Computed values

Compound & Symmetry & Functional & E_form [eV per atom] \\
\hline
Na2Po5 & C2/m, no. 12 & r²SCAN+rVV10 & -0.4 \\
RuGaBa2O6 & Fm-3m, no. 225 & r2SCAN & -2.2 \\
Rh6NbHf & P-6m2, no. 187 & r2SCAN & -0.6 \\
PtGeTe & Pca21 & r2SCAN & -0.5 \\